[B2GP-PLYP-D3(BJ)//ωB97X-D3(BJ)] reaction BiOCl(g) → BiO(g) + Cl(g) (remark: not checked against measurements): bond strength (BDE, 0 K) = 2.82 eV
[scalar-relativistic r2SCAN] free pair of neutral fluorine and bromine atoms, state: lowest found, energy reference: free atoms (remark: not checked against measurements): pair interaction energy at an interatomic distance of 0.45 Å = 878.4 eV, pair interaction energy at an interatomic distance of 0.5 Å = 650.0 eV, pair interaction energy at an interatomic distance of 0.6 Å = 377.3 eV, pair interaction energy at an interatomic distance of 0.7 Å = 223.4 eV, pair interaction energy at an interatomic distance of 0.8 Å = 129.2 eV, pair interaction energy at an interatomic distance of 0.9 Å = 73.24 eV